| Compound | Case | Functional | Remark | Result |
|---|---|---|---|---|
| In6 cluster adsorbed on clean GaAs(110) | most stable isomer not lying flat on the surface | r²SCAN+rVV10 | - | shortest In-In distance within the cluster 2.89 Å; shortest distance to a surface Ga atom 2.76 Å; net Bader charge on the cluster 1.69 e; net Hirshfeld spin moment on the cluster 0.0 μB; adhesion energy against the free cluster frozen in this shape (positive if bound) 6.80 eV |
| hydroxylated (-111) surface of monoclinic HfO2 with 2.3 terminal and 2.3 bridging OH groups per nm² | O atom (in C6H14O2Ti; bonded to C and Ti) of the adsorbed product of the step O-H* + O-Ti(OiPr)3* → (O)2Ti(OiPr)2* + iPrOH (earlier: Ti(OiPr)4 binds at O-H and loses OiPr as iPrOH), coverage 0.76 × 10¹⁴ cm⁻² | PBEsol ΔSCF on r²SCAN+rVV10 geometries | not checked against measurements; the product may have lower forms | core-level O 1s binding-energy shift (relative to O bonded to C and Ti in gaseous Ti(OiPr)4) -0.12 eV |